Calculated properties

Formula, Case, Method, Remark, Change in the valence band offset (H-MoTe2's edge minus the polar layer's) [eV], Change in the conduction band offset (H-MoTe2's edge minus the polar layer's) [eV], Change in the mean electrostatic potential at H-MoTe2's atoms relative to the polar layer's [V]
monolayer H-MoTe2 on a polar monolayer of α-In2Se3-type Ga2Te3, "2×2 on √3×√3 cells, rotated by 30°, the polar layer strained to fit, as the polar layer's dipole switches from away from H-MoTe2 to toward it", HSE06 on r²SCAN+rVV10 geometries, not checked against measurements, -0.823, -0.837, 0.814